PBEsol gives SnIn₇Pt₄Rh₂ (Pm, no. 6) an electronic density of states near the Fermi level (within about 0.4 eV) of 0.493 states/eV per atom and an excess enthalpy over a mechanical mixture of R3̄m RhPt₂Sn₄ and R3̄m RhPt₂In₄ of 6.267 meV/atom.

r2SCAN gives Ta_In (7-fold site) in In₇Pd₃ (Im3̄m, no. 229) (substituted fraction x = 1/28) a unit cell dimension a of 9.481 Å, a ⟨d⟩ from the doped site to its 7 NNs of 2.874 Å and a change in cell volume per atom of -0.593 %.